Computed values

When the band of the N-N stretch of NH bonded to Hf and N (mixed with the symmetric N-C stretch of CH3 bonded to N; rock of CH3 bonded to N; one mode per cell) at the reacting site after the step O-HfCl3* + Me2NNH2 → O-HfCl2(NHNMe2)* + HCl (earlier: HfCl4 binds at O-H and loses Cl as HCl) on hydroxylated (101) face of α-cristobalite SiO2 with 4.9 OH nm⁻² present as single silanols (1.6 nm² surface cell) is calculated with GGA-PBEsol (remark: not checked against measurements; the product may have lower forms; rough, from few k-points), the infrared band strength per cell, summed over the two in-plane axes is 32 km/mol.